Calculated properties

Task: estimate the r2SCAN result for YNiRh2Si2 (Imma).
Answer: colour CIELAB (L*) 75, colour CIELAB (a*) 2, colour CIELAB (b*) 6 and colour CIELAB (C*) 6